Calculated properties

| Compound | Space group | Case | Method | Remark | Work function [eV] |
|---|---|---|---|---|---|
| C2 Sb1 Si1 Ti4 | P-6m2 | (11-20)-oriented surface, 6.2 Å thin film | DFT (PBEsol) | - | 3.58 |
| La1 Mg1 Ni2 P2 | P-3m1 | (11-20)-oriented surface, 5.9 Å thin film | r2SCAN+rVV10 | - | 3.77 |
| Au2 Sn1 Sr1 Zn1 | I-4m2 | (100)-oriented surface, 11.0 Å thin film | HSE06 hybrid DFT | - | 3.85 |
| Al1 Sb2 Y6 | P-62m | (10-10)-oriented surface, 21.2 Å thin film | DFT (PBEsol) | - | 3.13 |
| As1 Sr2 | I4/mmm | (100)-oriented surface, 4.8 Å thin film | r2SCAN meta-GGA | - | 2.15 |
| Bi4 Se1 Y5 | I4/m | (100)-oriented surface, 14.5 Å thin film | r2SCAN+D3(BJ)-ATM+SOC | - | 3.51 |
| As1 Ca1 Cu1 | P-62m | (10-10)-oriented surface, 5.8 Å thin film | r2SCAN+D4 | doubtful | 2.67 |
| Cu8 Ga6 Ni1 | R-3 | (10-11)-oriented surface, 11.0 Å thin film | DFT (PBEsol) | - | 4.65 |